Computed values

* tetragonal Ti₂IrZn (space group No. 123): r2SCAN Ti-site Vzz -3.49 ×10²¹ V/m², asymmetry parameter of the electric field gradient at Ti 0.38, modulus of the titanium nuclear quadrupole coupling e²Qq/h 20.8 MHz, highest-frequency Ti NQR line 4.40 MHz, Zn-site Vzz -1.52 ×10²¹ V/m², asymmetry parameter of the electric field gradient at Zn 0.00